Calculated properties

crystal, symmetry, case, method, highest local vibrational mode (LVM) frequency with only this atom allowed to move [cm⁻¹], single-atom vibrational frequency along the axis of intermediate stiffness with all other atoms frozen [cm⁻¹], Einstein-oscillator wavenumber ν̃_E for one atom vibrating along its axis of smallest force constant in an otherwise rigid lattice [cm⁻¹]
beta-Si3N4, No. 176, "complex of carbon incorporated on the silicon sublattice and oxygen incorporated on the nitrogen sublattice, charge -1, C1 symmetry, atom: the defect's C, with 3 N and 1 Si as neighbours", r2SCAN, 839, 713, 683